DFT results

We ran r2SCAN meta-GGA on orthorhombic Rb<sub>2</sub>CuPo<sub>2</sub> (space group Ibam) (ε<sub>biax</sub> = +1.5% in the (001) plane) and found that its lattice parameter a is 7.731 angstrom, its unit-cell parameter b is 15.12 angstrom, its cell length c is 7.057 angstrom, its ρ is 5.252 g/cm3, its ⟨d<sub>NN</sub>⟩ is 3.099 angstrom and its smallest first-neighbour distance of polonium is 2.716 angstrom.
We ran HSE06 hybrid DFT on rhombohedral InGa<sub>3</sub>BP<sub>5</sub> (space group R3m) and found that its lattice parameter a is 3.794 angstrom, its cell length c is 47.04 angstrom, its ρ is 4.159 g/cm3, its ⟨d<sub>NN</sub>⟩ is 2.265 angstrom, its smallest first-neighbour distance of phosphorus is 1.954 angstrom and its maximum distance from P to its first-shell neighbors is 2.527 angstrom.
We ran r2SCAN meta-GGA on PbCd6S3Se4 (space group R3m) and found that its lattice parameter a is 3.999 angstrom, its cell length c is 68.77 angstrom, its ρ is 6.765 g/cm3 and its ⟨d<sub>NN</sub>⟩ is 2.804 angstrom.
We ran rev-vdW-DF2 on tetragonal Bi<sub>2</sub>OTe<sub>2</sub> (space group P4/nmm) (external pressure of 2 GPa) and found that its lattice parameter a is 4.180 angstrom, its cell length c is 15.69 angstrom, its ρ is 8.349 g/cm3, its ⟨d<sub>NN</sub>⟩ is 2.719 angstrom and its mean radius of the first coordination shell around the tellurium site is 3.028 angstrom.
When rhombohedral NbMoN<sub>2</sub> (space group R-3m) (external pressure of 6 GPa) is calculated with r2SCAN meta-GGA, the lattice parameter a is 3.120 angstrom, the cell length c is 14.61 angstrom, the ρ is 8.776 g/cm3, the ⟨d<sub>NN</sub>⟩ is 2.172 angstrom, the smallest first-neighbour distance of molybdenum is 2.177 angstrom and the maximum distance from Mo to its first-shell neighbors is 2.177 angstrom.
We ran r2SCAN meta-GGA on Hf4Pt2In5 (space group P2/m) (-1.5% biaxial strain in the (001) plane) and found that its lattice parameter a is 7.443 angstrom, its unit-cell parameter b is 3.256 angstrom, its cell length c is 9.403 angstrom, its ρ is 12.26 g/cm3, its ⟨d<sub>NN</sub>⟩ is 2.802 angstrom and its smallest first-neighbour distance of indium is 2.849 angstrom.
When trigonal CdMg<sub>2</sub>ZnS<sub>4</sub> (space group P3m1) (P3m1 site ordering, fraction of unlike pairs = 20%) is calculated with HSE06 hybrid DFT, the lattice parameter a is 4.000 angstrom, the cell length c is 13.09 angstrom, the ρ is 3.248 g/cm3 and the ⟨d<sub>NN</sub>⟩ is 2.425 angstrom.
We ran r2SCAN meta-GGA on monoclinic Sn<sub>4</sub>Ge<sub>2</sub>Se<sub>3</sub>Te<sub>3</sub> (space group P2/m) and found that its lattice parameter a is 7.385 angstrom, its unit-cell parameter b is 4.283 angstrom, its cell length c is 10.56 angstrom, its ρ is 6.165 g/cm3, its ⟨d<sub>NN</sub>⟩ is 2.976 angstrom and its cell angle beta (conventional cell) is 90.19 deg.
We ran r2SCAN meta-GGA on orthorhombic LiAgCu<sub>4</sub>Ga<sub>2</sub>S<sub>8</sub> (space group Amm2) (ε<sub>biax</sub> = +2% in the (010) plane) and found that its lattice parameter a is 7.788 angstrom, its unit-cell parameter b is 7.480 angstrom, its cell length c is 10.54 angstrom, its ρ is 4.136 g/cm3, its ⟨d<sub>NN</sub>⟩ is 2.291 angstrom and its smallest first-neighbour distance of gallium is 2.268 angstrom.
When trigonal mercuric telluride (space group P3<sub>2</sub>21) is calculated with HSE06 hybrid DFT, the lattice parameter a is 4.730 angstrom, the cell length c is 10.34 angstrom, the ρ is 8.162 g/cm3, the ⟨d<sub>NN</sub>⟩ is 2.699 angstrom, the smallest first-neighbour distance of mercury is 2.699 angstrom and the maximum distance from Hg to its first-shell neighbors is 2.699 angstrom. Measurements on HgTe (F-43m) find a density of 8.079 g/cm³ (single crystal, 290 K).
When trigonal MoZr<sub>3</sub>Se<sub>6</sub>Te<sub>2</sub> (space group P3m1) (external pressure of 4.5 GPa) is calculated with r2SCAN+rVV10, the lattice parameter a is 3.653 angstrom, the cell length c is 24.01 angstrom, the ρ is 6.574 g/cm3, the ⟨d<sub>NN</sub>⟩ is 2.660 angstrom and the avg. NN distance at the Mo site (6 neighbors) is 2.658 angstrom.
We ran r2SCAN meta-GGA on orthorhombic CaCu<sub>3</sub>PdZn<sub>2</sub> (space group Fmm2) (ε<sub>biax</sub> = +0.8% in the (001) plane) and found that its lattice parameter a is 5.043 angstrom, its unit-cell parameter b is 9.352 angstrom, its cell length c is 9.058 angstrom, its ρ is 7.275 g/cm3, its ⟨d<sub>NN</sub>⟩ is 2.541 angstrom and its smallest first-neighbour distance of palladium is 2.556 angstrom.
We ran r2SCAN meta-GGA on Be2Hf (space group P6/mmm) and found that its lattice parameter a is 3.778 angstrom, its cell length c is 3.163 angstrom, its ρ is 8.345 g/cm3, its ⟨d<sub>NN</sub>⟩ is 2.352 angstrom, its smallest first-neighbour distance of beryllium is 2.181 angstrom and its maximum distance from Be to its first-shell neighbors is 2.181 angstrom. In the lab, Be2Hf (P6/mmm) shows a = 3.787, c = 3.159 Å (AlB2 type) and a density of 8.322 g/cm³ (X-ray density).
We ran r2SCAN meta-GGA on rhombohedral CrRuIrGa (space group R3m) (uniaxial [1-100] strain of -1%) and found that its lattice parameter a is 4.212 angstrom, its cell length c is 10.39 angstrom, its ρ is 12.86 g/cm3, its ⟨d<sub>NN</sub>⟩ is 2.574 angstrom, its smallest first-neighbour distance of ruthenium is 2.572 angstrom and its maximum distance from Ru to its first-shell neighbors is 2.602 angstrom.
We ran r2SCAN meta-GGA on tetragonal Zr<sub>4</sub>TaN<sub>4</sub> (space group I4/m) and found that its lattice parameter a is 7.090 angstrom, its cell length c is 4.639 angstrom, its ρ is 8.570 g/cm3 and its ⟨d<sub>NN</sub>⟩ is 2.218 angstrom.
When rhombohedral CuBi<sub>2</sub>PtO<sub>6</sub> (space group R3) is calculated with DFT (PBEsol), the lattice parameter a is 5.648 angstrom, the cell length c is 13.57 angstrom, the ρ is 10.27 g/cm3 and the ⟨d<sub>NN</sub>⟩ is 2.093 angstrom.
When tetragonal Ta<sub>4</sub>FeP (space group P4/mcc) is calculated with r2SCAN meta-GGA, the lattice parameter a is 6.076 angstrom, the cell length c is 5.077 angstrom, the ρ is 14.36 g/cm3, the ⟨d<sub>NN</sub>⟩ is 2.549 angstrom, the smallest first-neighbour distance of tantalum is 2.554 angstrom and the maximum distance from Ta to its first-shell neighbors is 3.296 angstrom. As measured, it has a = 6.101, c = 5.006 Å (Nb4CoSi type, X-ray diffraction) and a density of 14.45 g/cm³ (Nb4CoSi type, X-ray density, X-ray diffraction).
We ran r2SCAN meta-GGA on MoSi2-type Cr<sub>2</sub>Al (uniaxial [001] strain of +1.5%) and found that its lattice parameter a is 2.918 angstrom, its cell length c is 8.767 angstrom, its ρ is 5.825 g/cm3, its ⟨d<sub>NN</sub>⟩ is 2.444 angstrom, its smallest first-neighbour distance of aluminum is 2.628 angstrom and its maximum distance from Al to its first-shell neighbors is 2.918 angstrom. When unstrained Cr2Al (C48 type, I4/mmm) is measured, a = 3.004, c = 8.647 Å. When unstrained Cr2Al (I4/mmm) is measured, the density is 5.633 g/cm³ (X-ray).
When cubic Mg<sub>2</sub>Sc<sub>6</sub>O (space group Fm-3m) (external pressure of 3 GPa) is calculated with r2SCAN meta-GGA, the lattice parameter a is 8.969 angstrom, the ρ is 3.078 g/cm3, the ⟨d<sub>NN</sub>⟩ is 2.422 angstrom, the smallest first-neighbour distance of magnesium is 3.171 angstrom, the maximum distance from Mg to its first-shell neighbors is 3.171 angstrom and the relative volume change is -4.141 %.
When orthorhombic CsRbLi<sub>2</sub>Cd<sub>2</sub>Te<sub>4</sub> (space group C222) is calculated with DFT (PBEsol), the lattice parameter a is 6.457 angstrom, the unit-cell parameter b is 15.31 angstrom, the cell length c is 6.454 angstrom, the ρ is 5.036 g/cm3 and the ⟨d<sub>NN</sub>⟩ is 3.044 angstrom.
We ran r2SCAN meta-GGA on Mn5CoNi (space group R3m) (+2% biaxial strain in the (0001) plane) and found that its lattice parameter a is 2.493 angstrom, its cell length c is 41.57 angstrom, its ρ is 8.737 g/cm3, its ⟨d<sub>NN</sub>⟩ is 2.424 angstrom, its smallest first-neighbour distance of cobalt is 2.404 angstrom and its maximum distance from Co to its first-shell neighbors is 2.493 angstrom.
We ran HSE06 hybrid DFT on LiFeBr2I2 (space group C2) (+0.75% biaxial strain in the (001) plane) and found that its lattice parameter a is 9.202 angstrom, its unit-cell parameter b is 11.29 angstrom, its cell length c is 6.388 angstrom, its ρ is 3.312 g/cm3, its ⟨d<sub>NN</sub>⟩ is 2.456 angstrom and its smallest first-neighbour distance of iodine is 2.552 angstrom.
When tetragonal Rb<sub>2</sub>NiF<sub>5</sub> (space group P4/mmm) (AFM, alternating (001) planes) is calculated with r2SCAN meta-GGA, the lattice parameter a is 5.980 angstrom, the cell length c is 3.996 angstrom, the ρ is 3.773 g/cm3 and the ⟨d<sub>NN</sub>⟩ is 2.118 angstrom.
When tetragonal Mo<sub>3</sub>Co<sub>4</sub>Ni<sub>5</sub> (space group P4/mmm) is calculated with r2SCAN meta-GGA, the lattice parameter a is 3.556 angstrom, the cell length c is 10.89 angstrom, the ρ is 9.853 g/cm3, the ⟨d<sub>NN</sub>⟩ is 2.505 angstrom, the smallest first-neighbour distance of nickel is 2.515 angstrom and the maximum distance from Ni to its first-shell neighbors is 2.596 angstrom.